First-principles data

r2SCAN+SOC run on Ta5W4Al (P4/mmm), (101) surface, 9.6 Å film finished: N(E) within ~0.2 eV of EF = 0.676 states/eV per atom
HSE12s run on trigonal HfZrCSb (No. 164), (112̄0) surface, film thickness 5.1 Å finished: N(E) within ~0.2 eV of EF = 0.381 states/eV per atom
r2SCAN+rVV10 run on TaNb2W8 (C2/m), (110) surface, 9.3 Å film finished: N(E) within ~0.2 eV of EF = 0.784 states/eV per atom
r²SCAN run on monoclinic Zr₂Pt₂Ga (No. 15) finished: N(E) within ~0.2 eV of EF = 0.739 states/eV per atom
HSE06 run on ZrTiPd2 (P4/mmm) finished: N(E) within ~0.2 eV of EF = 0.654 states/eV per atom, mean carrier speed at the Fermi energy = 4.931 10⁵ m/s
r²SCAN run on TiW2Mn (F-43m), (110) surface, 4.3 Å film finished: N(E) within ~0.2 eV of EF = 0.919 states/eV per atom
r²SCAN run on monoclinic La₂Mn₂CGe₂ (No. 12) finished: N(E) within ~0.2 eV of EF = 0.818 states/eV per atom, G_Hill = 48.87 GPa, VRH Young's modulus = 124.2 GPa, polycrystalline Poisson's ratio ν (Hill average) = 0.270, polycrystalline longitudinal elastic wave velocity vl = 4.748 km/s, transverse sound velocity vt of the polycrystalline aggregate = 2.664 km/s
HSE06 run on monoclinic Ta₃Mo (No. 12) finished: N(E) within ~0.2 eV of EF = 0.797 states/eV per atom
PBEsol run on Ta3Ge2 (P4/mbm), (100) surface, 13.6 Å film finished: N(E) within ~0.2 eV of EF = 0.507 states/eV per atom
HSE06 run on Au2SbTe (R-3m), (11-20) surface, 6.1 Å film finished: N(E) within ~0.2 eV of EF = 0.373 states/eV per atom
rMS-RPBEl run on trigonal SrMgAu₂Zn₂ (No. 164), (112̄0) surface, film thickness 6.7 Å finished: N(E) within ~0.2 eV of EF = 0.550 states/eV per atom
PBEsol run on V₄Rh₅, (100) film, slab thickness ca. 8 Å, Miller indices {110} in the underlying cubic lattice, Ru substitution at the outermost Rh positions finished: N(E) within ~0.2 eV of EF = 1.027 states/eV per atom
PBEsol run on Co2Al3 (R-3m), (10-11) surface, 9.4 Å film finished: N(E) within ~0.2 eV of EF = 0.817 states/eV per atom, spin polarisation in the vicinity of the Fermi level = -19.54 %, maximum site-projected spin moment = 1.117 Bohr magnetons
PBEsol run on Al2B2P3As (P3m1) finished: N(E) within ~0.2 eV of EF = 0.085 states/eV per atom, G_Hill = 53.86 GPa, VRH Young's modulus = 137.3 GPa, elastic constant C11 = 166.2 GPa, elastic constant C12 = 61.13 GPa, elastic constant C13 = 47.14 GPa
r2SCAN+SOC run on monoclinic Hf₂ZnSi (No. 11) finished: N(E) within ~0.2 eV of EF = 0.498 states/eV per atom
r²SCAN run on Au2Ag3In2 (C2/m), (100) surface, 9.6 Å film finished: N(E) within ~0.2 eV of EF = 0.314 states/eV per atom